Calculated properties

| formula | case | functional | remark | result |
|---|---|---|---|---|
| an O vacancy near the interface of Al2O3 on cation-terminated In0.5Ga0.5As(001) | 5.8 Å into the amorphous Al2O3 from interface 2, the lower cation-terminated (001) face of In0.5Ga0.5As against Al2O3, at a site bonded to 3 Al | hybrid DFT (HSE06) | one site in one model | net spin moment (charge state +2) 0.00 μB; shortest distance across the vacancy, Al-Al (charge state +2) 4.01 Å |
| H_i near the a-HfO2/a-InGaZn4O7 interface | 6.4 Å from interface 2 in a-InGaZn4O7, bonded to 1 O for q = +1 and to 1 Ga for q = -1 | hybrid DFT (HSE06) | one site in one model | net spin moment (charge state 0) 1 μB; intrinsic atomic orbital (IAO) charge of the H atom (charge state 0) -0.03 e; largest Hirshfeld spin of one atom, on H (charge state 0) 0.41 μB |
| N in place of O with additional F near the interface of amorphous SiO2 atop amorphous InGaZnO4 in model 2 | in the amorphous InGaZnO4, 1.5 Å away from interface 1 | hybrid DFT (HSE06) | one site in one model; its depth differs with its charge | net spin moment (charge state +4) 0.00 μB |
| C in place of Si close to the boundary between the SiO2 film and the 4H-SiC(1-100) substrate | 1.1 Å into the 4H-SiC from interface 1, at a site bonded to 3 C + 1 O | hybrid DFT (HSE06) | one site in one model | net spin moment (charge state 0) 0.00 μB; length of the C atom's shortest bond, to O (charge state 0) 1.446 Å; intrinsic atomic orbital (IAO) charge of the C atom (charge state 0) 0.28 e |
| regular Si-Si bond with added H and OH near the interface of SiO2 on Si(001) (model 2) | 1.9 Å from interface 1 on the Si side | hybrid DFT (HSE06) | one site in one model | net spin moment (charge state 0) 0.00 μB |
| a Si vacancy near the interface of Si4O5N2 on Si(001) | 8.9 Å into the Si from interface 2, at a site bonded to 4 Si | hybrid DFT (HSE06) | one site in one model; a broken-symmetry spin state | net spin moment (charge state 0) 0.00 μB; shortest distance across the vacancy, Si-Si (charge state 0) 2.86 Å; largest Hirshfeld spin of one atom, on Si (charge state 0) -0.45 μB |
| V_Se–N_Se vacancy–substitution complex, coplanar, in isolated monolayer 2H-WSe2 | - | hybrid DFT (HSE06) | such sites, shapes and spins missed their lab check | net spin moment (charge -1) 0.0 μB; distance from the N atom to its nearest neighbour, W (charge -1) 1.97 Å; Bader charge of the N atom (charge -1) -1.34 e |
| Mg on In's site with added H near the interface of amorphous HfO2 on amorphous In3GaZn2O8 | 3.2 Å into the amorphous In3GaZn2O8 from interface 1 | hybrid DFT (HSE06) | one site in one model | net spin moment (charge state +2) 0.00 μB |
| V_O near the interface of orthorhombic Hf0.5Zr0.5O2 with its (100) face on amorphous SiO2 | a-SiO2 side, 0.7 Å from interface 2, local coordination 1 Hf + 1 Si | hybrid DFT (HSE06) | one site in one model | net spin moment (charge state 0) 0.00 μB; shortest distance across the vacancy, Si-Hf (charge state 0) 5.29 Å |
| O-vacancy defect near the interface of an amorphous HfO2 film on amorphous InGa3Zn2O8 | a-InGa3Zn2O8 side, 2.5 Å from interface 1, local coordination 2 Ga + 1 In | hybrid DFT (HSE06) | one site in one model | net spin moment (charge state +1) 1 μB; shortest distance across the vacancy, Ga-In (charge state +1) 3.25 Å; largest Hirshfeld spin of one atom, on In (charge state +1) 0.44 μB |
| H_i near the a-Al2O3/a-InGaZnO4 interface | 5.2 Å from interface 2 in a-Al2O3, bonded to 1 O for q = +1 and to 1 Al for q = -1 | hybrid DFT (HSE06) | one site in one model | net spin moment (charge state +1) 0.00 μB; length of the H atom's shortest bond, to O (charge state +1) 0.967 Å; intrinsic atomic orbital (IAO) charge of the H atom (charge state +1) 0.42 e |
| an O vacancy with 2 Al in place of 2 Hf beside it near the interface of amorphous HfO2 on amorphous In2O3 | 1.0 Å into the amorphous HfO2 from interface 1 | hybrid DFT (HSE06) | one site in one model | net spin moment (charge state +1) 1 μB; largest Hirshfeld spin of one atom, on O (charge state +1) 0.69 μB |
| free-standing monolayer h-BN with a single N vacancy | in a periodic sheet of 71 atoms | rev-vdW-DF2 on r2SCAN+rVV10 geometries | - | net spin moment 1 μB |
| Ag dissolved interstitially in a-Si:H with 10% H | charge state +1, averaged over cells | DFT (r2SCAN) | a learned potential made the glass | net spin moment (at the transition state of migration) 0 μB; distance from Ag to its nearest atom (at the transition state of migration) 2.07 Å; strain energy of the glass (at the transition state of migration) 0.27 eV |
| missing O atom with N added, near the boundary of amorphous Al2O3 on amorphous InGaZn4O7 | in the amorphous Al2O3, 0.2 Å away from interface 1 | hybrid DFT (HSE06) | one site in one model | net spin moment (charge state +1) 0.00 μB; length of the N atom's shortest bond, to O (charge state +1) 1.528 Å; intrinsic atomic orbital (IAO) charge of the N atom (charge state +1) -0.75 e |
| vacant N site near the junction of Si3N4 with the (111) surface of Si | at a depth of 5.1 Å in amorphous Si3N4 from interface 2, 3-fold coordinated by Si | hybrid DFT (HSE06) | one site in one model | net spin moment (charge state +1) 0.00 μB; shortest distance across the vacancy, Si-Si (charge state +1) 2.54 Å |
| intralayer interstitial C in free-standing monolayer MoS2 (2H phase) | - | hybrid DFT (HSE06) | the same atoms are lower as another defect; such sites, shapes and spins missed their lab check | net spin moment (charge +2) 0.0 μB; distance from the C atom to its nearest neighbour, S (charge +2) 1.59 Å; Bader charge of the C atom (charge +2) -1.16 e; net spin moment (charge +1) 1 μB; distance from the C atom to its nearest neighbour, S (charge +1) 1.73 Å; Bader charge of the C atom (charge +1) -0.77 e |
| O vacancy with one extra H atom near the interface between (001)-oriented bixbyite In2O3 and an amorphous Al2O3 overlayer | in the amorphous Al2O3, 5.2 Å away from interface 1 | hybrid DFT (HSE06) | one site in one model; the passivant doesn't stay bonded at the defect | net spin moment (charge state +3) 0.00 μB; length of the H atom's shortest bond, to O (charge state +3) 0.962 Å; intrinsic atomic orbital (IAO) charge of the H atom (charge state +3) 0.40 e |
| O-vacancy defect near the interface of an amorphous HfO2 film on amorphous InGaZnO4 | 0.7 Å from interface 1 in a-InGaZnO4, coordinated by 1 Hf, 1 In and 1 Zn | hybrid DFT (HSE06) | one site in one model | net spin moment (charge state 0) 0.00 μB; shortest distance across the vacancy, Hf-In (charge state 0) 3.03 Å |
| Te_P in free-standing monolayer phosphorene | - | hybrid DFT (HSE06) | such sites, shapes and spins missed their lab check | net spin moment (charge -1) 0.0 μB; distance from the Te atom to its nearest neighbour, P (charge -1) 2.48 Å; Bader charge of the Te atom (charge -1) 0.17 e |
| H_i near the a-ZrO2/a-SiO2 interface | 1.3 Å from interface 1 in a-SiO2, bonded to 1 O for q = +1 and to 1 Si for q = -1 | hybrid DFT (HSE06) | one site in one model; the H stays a proton, with its electrons on the stack's own atoms | net spin moment (charge state 0) 1 μB; length of the H atom's shortest bond, to O (charge state 0) 0.975 Å; intrinsic atomic orbital (IAO) charge of the H atom (charge state 0) 0.34 e; largest Hirshfeld spin of one atom, on Si (charge state 0) 0.52 μB |
| O-for-S substitution in suspended single-layer SnS with puckered (phosphorene-like) structure | - | hybrid DFT (HSE06) | such sites, shapes and spins missed their lab check | net spin moment (charge -2) 0.0 μB; distance from the O atom to its nearest neighbour, Sn (charge -2) 2.07 Å; Bader charge of the O atom (charge -2) -1.35 e |
| missing O atom with H added, near the boundary of amorphous Al2O3 on amorphous In3GaZn2O8 | in the amorphous In3GaZn2O8, 1.3 Å away from interface 1 | hybrid DFT (HSE06) | one site in one model; the passivant doesn't stay bonded at the defect | net spin moment (charge state +1) 0.00 μB; length of the H atom's shortest bond, to O (charge state +1) 0.996 Å; intrinsic atomic orbital (IAO) charge of the H atom (charge state +1) 0.37 e |
| N vacancy with added F near the interface of SiO2 on the polar faces of GaN | SiO2/GaN interface 1, gallium-polar (0001) orientation of the GaN, 1.3 Å into the GaN | hybrid DFT (HSE06) | one site in one model | net spin moment (charge state 0) 0.00 μB; length of the F atom's shortest bond, to Ga (charge state 0) 1.93 Å; intrinsic atomic orbital (IAO) charge of the F atom (charge state 0) -0.45 e |